DFT results

At the HSE06+D3 level, Br₂HfSe₂ (space group C2/m) shows a ⟨d⟩ from the Hf site to its 8 NNs of 2.731 Å.